DFT results

the reaction AlH3(N(CH3)3)* → AlH3* + N(CH3)3* on Mo(110) precovered with 2.3 acac per nm², 1.75 nm² cell, acac: acetylacetonate by rev-vdW-DF2 (remark: this method missed its lab check on clean surfaces' barriers; it may split as it lands; the layer has a lower arrangement that the search missed; only an estimate, as no saddle converged) => activation barrier from the adsorbed reactant 1.36 eV
breakdown of Co(CH$_2$CHCH$_2$)(CO)$_2$ already adsorbed on Co/Si-terminated CoSi$_2$(110) into Co(CH$_2$CHCH$_2$)(CO)* and CO* by optB88-vdW//rev-vdW-DF2 (remark: the same calculation in rev-vdW-DF2 missed its lab check; the saddle is mainly another motion than the bond's breaking) => activation barrier from the adsorbed reactant 0.55 eV
SiH$_3$OCH$_3$* dissociation to SiH$_2$OCH$_3$* + H* over Si-terminated HfSi(210) (lattice constants b < c < a) by r2SCAN+rVV10//rev-vdW-DF2 (remark: the same calculation in rev-vdW-DF2 missed its lab check) => activation barrier from the adsorbed reactant 0.19 eV, energy of the transition state relative to the gas-phase reactant -1.60 eV
reaction Ru(acac)2(CO)2* → Ru(acac)2(CO)* + CO* on Ru(0001) precovered with 4.4 C2H5 per nm², 1.59 nm² cell, acac: acetylacetonate by optB88-vdW//rev-vdW-DF2 (remark: the same calculation in rev-vdW-DF2 missed its lab check on clean surfaces' barriers; the layer rearranges into a higher form than its reference, and a lower one may exist; the search may have missed a lower arrangement of the layer) => activation barrier from the adsorbed reactant 0.36 eV, energy of the transition state less that on the clean surface, both relative to the gas 1.36 eV
the reaction cyclo[CCH2CHCHCCH2CHCH]* → cyclo[CCH2CHCHCCHCHCH]* + H* on Rh(100) by rev-vdW-DF2 (remark: this method missed its lab check) => activation barrier from the adsorbed reactant 0.54 eV
the reaction SiH2Cl2* → SiH2Cl* + Cl* on Si-terminated tetragonal WSi2(112) precovered with 8.0 Cl per nm², 1.24 nm² cell by RPBE//rev-vdW-DF2 (remark: the surface itself rearranges; the layer rearranges into a lower form than its reference; the layer has a lower arrangement that the search missed; the barrier may be too high, as the path starts above the reactants' lowest state; counts from the reactant's rearranged layer; the top may be too high, as its layer is in a higher form than the reactant's; may include a further rebuilding of the surface; the reactant is unbound in this method, so this means little) => activation barrier from the adsorbed reactant 3.13 eV
F–H bond scission of HF* to F* + H* over Pt(111) by r2SCAN+rVV10//rev-vdW-DF2 (remark: the same calculation in rev-vdW-DF2 missed its lab check) => activation barrier from the adsorbed reactant 0.68 eV, energy of the transition state relative to the gas-phase reactant 0.44 eV
the reaction AlH(CH3)2Cl* → Al(CH3)2Cl* + H* on Al-terminated Al3Ta(110) by optB88-vdW//rev-vdW-DF2 (remark: the same calculation in rev-vdW-DF2 missed its lab check) => activation barrier from the adsorbed reactant 0.57 eV
Si$_3$H$_8$(ads) → SiH$_3$SiH$_2$(ads) + SiH$_3$(ads) on Si-terminated MoSi$_2$(112) (tetragonal phase) precovered with 1.8×10¹⁴ C$_6$H$_6$ per cm², 1.65 nm² cell by optB88-vdW//rev-vdW-DF2 (remark: the same calculation in rev-vdW-DF2 missed its lab check on clean surfaces' barriers; only an estimate, as no saddle converged) => activation barrier from the adsorbed reactant 0.97 eV, energy of the transition state relative to the gas-phase reactant 0.12 eV
COOH* dissociation to CO$_2$* + H* at the (100) surface of iridium by rev-vdW-DF2 (remark: this method missed its lab check) => activation barrier from the adsorbed reactant 1.07 eV
reaction Ti(N(CH3)2)3(Cp)* → Ti(cyclo[CCHCHCHCH])(N(CH3)2)3* + H* on Si-terminated C54-TiSi2(111) precovered with 2.8 (Cp) per nm², 1.82 nm² cell by RPBE//rev-vdW-DF2 (remark: the reactant is unbound in this method, so this means little) => activation barrier from the adsorbed reactant 3.07 eV
reaction HfCpCl* → Hf(Cp)* + Cl* on Hf/N-terminated HfN(100) by optB88-vdW//rev-vdW-DF2 (remark: the same calculation in rev-vdW-DF2 missed its lab check) => activation barrier from the adsorbed reactant 1.12 eV
the reaction SiClF* → SiCl* + F* on Si-terminated ZrSi2(021) (axes c < a < b) by RPBE//rev-vdW-DF2 => activation barrier from the adsorbed reactant 0.67 eV
the reaction HCl* → Cl* + H* on Al/Ru-terminated RuAl(110) by r2SCAN+rVV10//rev-vdW-DF2 (remark: the same calculation in rev-vdW-DF2 missed its lab check; the saddle is mainly another motion than the bond's breaking; the slab's lower magnetic state isn't used) => activation barrier from the adsorbed reactant 0.03 eV, energy of the transition state relative to the gas-phase reactant -0.47 eV
the reaction Zr(cyclo[C(CH2)CHCHCHCH])(CH3O)(MeCp)(CH3)* → Zr(CH3O)(MeCp)(CH3)* + cyclo[C(CH2)CHCHCHCH]* on Al-terminated D023-ZrAl3(110) by r2SCAN+rVV10//rev-vdW-DF2 (remark: the same calculation in rev-vdW-DF2 missed its lab check; the saddle is mainly another motion than the bond's breaking) => activation barrier from the adsorbed reactant 1.19 eV
the reaction SiH3CH3* → SiH2CH3* + H* on Ni/Si-terminated NiSi(111) precovered with 1.9 dmap per nm², 1.54 nm² cell, dmap: 1-dimethylamino-2-propoxide by RPBE//rev-vdW-DF2 (remark: an adsorbed state may be short-lived; the layer has a lower arrangement that the search missed; the saddle has no imaginary mode on a rigid slab; the barrier may be too low, as DFT didn't follow the whole path; the reactant is unbound in this method, so this means little) => activation barrier from the adsorbed reactant 0.22 eV